Formula & Space group & Functional & Result \\
\hline
hexagonal V$_{4}$AlC$_{2}$S & P$\bar{6}$m2 & DFT-r2SCAN & formation enthalpy -0.70 eV per atom \\
tetragonal Au$_{12}$In$_{3}$Ga & P4/mmm & DFT-r2SCAN & average atomic basin volume of gold from Bader analysis 19.2 Å³; average atomic basin volume of indium from Bader analysis 15.4 Å³; average atomic basin volume of gallium from Bader analysis 13.2 Å³ \\
rhombohedral Mg$_{2}$GaSbO$_{6}$ & R3 & DFT-r2SCAN & average atomic basin volume of magnesium from Bader analysis 4.6 Å³; average atomic basin volume of gallium from Bader analysis 7.3 Å³; average atomic basin volume of antimony from Bader analysis 9.0 Å³; average atomic basin volume of oxygen from Bader analysis 13.0 Å³ \\
β-Cu$_{5}$O$_{2}$(SeO$_{3}$)$_{2}$Cl$_{2}$ & - & DFT-HSE06 & calculated energy gap 3.30 eV \\
hexagonal Zr$_{2}$Ni$_{12}$P$_{7}$ & P$\bar{6}$ & DFT-r2SCAN & Zr 4d PDOS at E$_{F}$ (states/eV/Zr atom) 0.60; Ni 3d PDOS at E$_{F}$ (states/eV/Ni atom) 0.37; P 3p PDOS at E$_{F}$ (states/eV/P atom) 0.19 \\
Cu3Ag2In8 & Cmmm & DFT-r2SCAN & hyperbolic spectral bandwidth Δ(ħω) 0.00 eV; absorptive part ε$_{2}$ of the interband dielectric function averaged from 800 to 2500 nm 49 \\
hexagonal V$_{3}$InSb$_{5}$ & P6/mmm & r2SCAN+rVV10 & lightness (L*) 74; a* (CIELAB colour) 4; CIE 1976 b* coordinate -2; chroma (C*$_{ab}$) 4 \\
monoclinic SrSn$_{3}$S$_{4}$ & Pm & r2SCAN+rVV10 & bulk modulus 42 GPa \\
monoclinic C$_{8}$H$_{4}$O$_{4}$Sn & C2 & r2SCAN+rVV10 & electron effective mass parallel to the layers 2.0 m₀; conduction-band density-of-states effective mass 4.6 m₀; effective DOS N$_{c}$ (T = 300 K) 2.5e+20 per cm³; energy of the next conduction band above the lowest one 0.11 eV; hole mass 6.1 m₀; in-plane hole mass 4.1 m₀ \\
orthorhombic Zr$_{2}$TiN$_{3}$ & Immm & DFT-r2SCAN & stiffness coefficient c$_{11}$ 466 GPa; stiffness coefficient c$_{12}$ 127 GPa; stiffness coefficient c$_{13}$ 189 GPa; stiffness coefficient c$_{22}$ 562 GPa; stiffness coefficient c$_{23}$ 130 GPa; stiffness coefficient c$_{33}$ 465 GPa \\
tetragonal VCo$_{4}$Al$_{5}$ & P4/mmm & DFT-r2SCAN & stiffness coefficient c$_{11}$ 325 GPa; stiffness coefficient c$_{12}$ 66.3 GPa; stiffness coefficient c$_{13}$ 106 GPa; stiffness coefficient c$_{33}$ 207 GPa; stiffness coefficient c$_{44}$ 152 GPa; stiffness coefficient c$_{66}$ 122 GPa \\
Mn(BF4)2 & C2/m & DFT-HSE06 & maximum absolute local magnetic moment on Mn (atomic-sphere integration) 4.31 μ_B \\